crystal	case	functional	remark	intensity-weighted centroid of the harmonic frequencies [cm^-1]	harmonic vibrational frequency upon H-to-D isotopic substitution [cm^-1]
OH-terminated α-cristobalite SiO2(101) with 4.9 single Si-OH groups per nm²	band of the bend of OH bonded to Hf and Si (mixed with the bend of OH bonded to Hf; Hf-O stretch of OH bonded to Hf; the lower in wavenumber of 2 such; 2 modes per cell) at the reacting site before the step Hf-O-H* + SiMe3(NMe2) → Hf-O-SiMe3* + HNMe2 (earlier: HfCl4 binds at O-H and loses Cl as HCl, then H2O replaces the grafted group's Cl with OH, releasing HCl (three times)), lateral cell size 1.6 nm²	r²SCAN+rVV10	such values missed their lab check in r2SCAN+rVV10; less sure, as it couples to atoms that were held	534	423